Calculations on the reaction H2O* → OH* + H* on Rh(111) precovered with 1.3 hfac per nm² (1.57 nm² cell, hfac: hexafluoroacetylacetonate) with r2SCAN+rVV10//rev-vdW-DF2 (remark: the same calculation in rev-vdW-DF2 missed its lab check on clean surfaces' barriers; any barrier to entering the layer is left out; the slab's lower magnetic state isn't used) yield a transition-state energy referenced to the vapour-phase reactant of 0.13 eV.

Calculations on chd* → cyclo[CH2CHCHCHCHCH]* + H* on the (0001) facet of Ru precovered with 2.9 CH2CHCH2 per square nanometre (1.02 nm² cell, chd: 1,3-cyclohexadiene) with RPBE//rev-vdW-DF2 (remark: any barrier to entering the layer is left out) yield a transition-state energy referenced to the vapour-phase reactant of 1.02 eV.

Calculations on the reaction N2H4* → 2 NH2* on Mo(321) precovered with 1.2 PhEt per nm² (1.67 nm² cell, PhEt: ethylbenzene) with rev-vdW-DF2 (remark: this method missed its lab check on clean surfaces' barriers; any barrier to entering the layer is left out) yield a transition-state energy referenced to the vapour-phase reactant of -1.56 eV.

Calculations on RhCl3(ads) → RhCl2(ads) + Cl(ads) on Si-terminated RhSi(011), MnP structure with axes b < a < c, at an I precoverage of 8.2 nm⁻² (1.58 nm² cell) with RPBE//rev-vdW-DF2 (remark: the saddle has no imaginary mode on a rigid slab) yield a transition-state energy referenced to the vapour-phase reactant of 0.35 eV and a transition-state destabilization relative to the clean surface, both energies referenced to the gas (positive = less stable) of 3.23 eV.

With RPBE//rev-vdW-DF2, we obtain for the reaction AlH(CH3)2* → Al(CH3)2* + H* on Al-terminated θ-CuAl2(001) precovered with 6.8 I per nm² (1.46 nm² cell) (remark: the surface itself rearranges; the layer rearranges into a higher form than its reference, and a lower one may exist; any barrier to entering the layer is left out) a transition-state energy referenced to the vapour-phase reactant of 0.61 eV.

Calculations on the reaction AlCl3* → AlCl2* + Cl* on Al/Sc-terminated Al3Sc(111) precovered with 2.5 (MeCp) per nm² (2.03 nm² cell) with rev-vdW-DF2 (remark: this method missed its lab check on clean surfaces' barriers; the saddle has no imaginary mode on a rigid slab; the surface itself rearranges; the layer rearranges into a higher form than its reference, and a lower one may exist; may include a further rebuilding of the surface) yield a transition-state energy referenced to the vapour-phase reactant of -1.35 eV.

With rev-vdW-DF2, we obtain for the reaction N2H4* → NH2NH* + H* on Ir(111) precovered with 1.9 hfac per nm² (1.61 nm² cell, hfac: hexafluoroacetylacetonate) (remark: this method missed its lab check on clean surfaces' barriers; the barrier may be too high, as the path starts above the reactants' lowest state; any barrier to entering the layer is left out) a transition-state energy referenced to the vapour-phase reactant of -1.20 eV.

With rev-vdW-DF2, we obtain for the reaction HCl* → Cl* + H* on Si-terminated tetragonal WSi2(112) precovered with 12.1 F per nm² (1.24 nm² cell) (remark: this method missed its lab check on clean surfaces' barriers; the layer has a lower arrangement that the search missed; the surface itself rearranges; the layer rearranges into a higher form than its reference, and a lower one may exist; the search may have missed a lower arrangement of the layer; may include a further rebuilding of the surface; the saddle is mainly another motion than the bond's breaking) a transition-state energy referenced to the vapour-phase reactant of 0.64 eV and a transition-state destabilization relative to the clean surface, both energies referenced to the gas (positive = less stable) of 0.70 eV.

Calculations on the reaction Si2H6* → SiH3SiH2* + H* on Si-terminated NiSi2(111) precovered with 7.8 CO per nm² (1.15 nm² cell) with RPBE//rev-vdW-DF2 (remark: the layer has a lower arrangement that the search missed; the surface itself rearranges; counts from the reactant's rearranged layer; the top may be too high, as its layer is in a higher form than the reactant's; the layer is metastable; any barrier to entering the layer is left out; only an estimate, as no saddle converged) yield a transition-state energy referenced to the vapour-phase reactant of 1.15 eV.

With optB88-vdW//rev-vdW-DF2, we obtain for the reaction RuCp2* → Ru(Cp)* + (Cp)* on Al-terminated RuAl(100) precovered with 22.3 Ru per nm² (1.61 nm² cell) (remark: the same calculation in rev-vdW-DF2 missed its lab check on clean surfaces' barriers; the program warned about an electronic state; the search may have missed a lower arrangement of the layer) a transition-state energy referenced to the vapour-phase reactant of -5.56 eV.

With RPBE//rev-vdW-DF2, we obtain for Al(C2H5)3* → Al(C2H5)2* + C2H5* on Al-terminated Al3Ti(110) with 5.0 C2H5 nm⁻² preadsorbed (1.4 nm² cell) (remark: the layer rearranges into a higher form than its reference, and a lower one may exist; further bonds break past the saddle) a transition-state energy referenced to the vapour-phase reactant of 3.69 eV.

With rev-vdW-DF2, we obtain for the reaction MoO2Br2* → MoO2Br* + Br* on Si-terminated Mo3Si(110) precovered with 7.4 CH3 per nm² (1.35 nm² cell) (remark: this method missed its lab check on clean surfaces' barriers; the layer has a lower arrangement that the search missed; the surface itself rearranges; the layer rearranges into a higher form than its reference, and a lower one may exist) a transition-state energy referenced to the vapour-phase reactant of 0.22 eV and a transition-state destabilization relative to the clean surface, both energies referenced to the gas (positive = less stable) of 3.10 eV.

With r2SCAN+rVV10//rev-vdW-DF2, we obtain for the reaction Ni(iPr-dad)2* → Ni(CH3CH(CH3)NCHCHNC(CH3)CH3)(iPr-dad)* + H* on Ni/Si-terminated NiSi(111) precovered with 3.9 CH3 per nm² (1.54 nm² cell, iPr-dad: 1,4-diisopropyl-1,4-diazabutadiene) (remark: the same calculation in rev-vdW-DF2 missed its lab check on clean surfaces' barriers; any barrier to entering the layer is left out) a transition-state energy referenced to the vapour-phase reactant of -0.73 eV.

Calculations on the reaction AlH(CH3)2* → AlH(CH3)* + CH3* on Al/Ni-terminated NiAl(110) precovered with 3.0 (EtCp) per nm² (1.64 nm² cell) with optB88-vdW//rev-vdW-DF2 (remark: the same calculation in rev-vdW-DF2 missed its lab check on clean surfaces' barriers; the saddle has no imaginary mode on a rigid slab; any barrier to entering the layer is left out) yield a transition-state energy referenced to the vapour-phase reactant of -0.70 eV.

Calculations on the reaction SiH2Cl2* → SiH2Cl* + Cl* on Si-terminated NbSi2(10-12) precovered with 7.8 CH3 per nm² (1.53 nm² cell) with rev-vdW-DF2 (remark: this method missed its lab check on clean surfaces' barriers; the surface itself rearranges; the layer rearranges into a higher form than its reference, and a lower one may exist; may include a further rebuilding of the surface; any barrier to entering the layer is left out) yield a transition-state energy referenced to the vapour-phase reactant of 0.61 eV.

With RPBE//rev-vdW-DF2, we obtain for the surface reaction Si2H6* → SiH3SiH2* + H* over CoSi(100) (Co/Si termination) at a Me-amd coverage of 3.2 per nm² (1.56 nm² cell, Me-amd: N,N'-dimethylacetamidinate) (remark: the layer has a lower arrangement that the search missed) a transition-state energy referenced to the vapour-phase reactant of 1.16 eV.